Within PET-MAD, by classical dynamics, Y$_{4}$Sc$_{5}$Zr$_{2}$Rh$_{9}$B$_{16}$ (P6/mmm, hexagonal) (temperature: 1600) is found to have a mean α$_{L}$ (300–1600 K) from uMLIP molecular dynamics of 9.4 ppm/°C.
Al$_{2}$WO$_{6}$ (P$\bar{3}$1m, trigonal) (temperature: 1600) was studied in PET-MAD, by classical dynamics, where its mean α$_{L}$ (300–1600 K) from uMLIP molecular dynamics equals 9.2 ppm/°C.